crystal  symmetry  theory  effective mass of electrons [m0]
AuLuSrS3  Cmcm  MS1  0.32
NaK2H3F6  C2/m  DFT (r2SCAN)  0.64
TaAlPbSrO6  F-43m  DFT-PBEsol  0.42
Al2GaSc3N6  P-3m1  TASK  0.43